First-principles data

BaMo₂O₆ (C2/c); r2SCAN+rVV10; formation energy: -2.54 eV atom⁻¹
NiTi5P2S4 (Pmma); PBEsol; D_calc: 4.44 g/cm^3; energy relative to the most stable decomposition products: 92 meV per atom; density of states at the Fermi energy: 0.60 per eV per atom
Ni2FeCrO5 (C2/m); r2SCAN+U; highest magnetic moment on any atom: 3.69 μ_B; magnetization: 0.00 T; E(lowest non-FM order) − E(FM): -110.1 meV per magnetic atom
ZnGaSnSb₃ (P2₁); r2SCAN+rVV10; net magnetic moment μ: 0.00 μ_B/atom
YFeSc2O6 (Pnma); r2SCAN+U; formation energy: -3.34 eV atom⁻¹
Li4Ni3Pd3Nb2O16 (Cm); r2SCAN+DMFT at 600 K; minimum of the magnetic-ion character at the VBM and at the CBM (DMFT, 0 if gapless or if the gap is set by a wide band): 0.00 %
TaRuAs (Pnma); r2SCAN; mean atomic volume: 15.2 Å³/atom
Sc₂SnO₅ (C2/c); r2SCAN+rVV10; formation energy: -3.14 eV atom⁻¹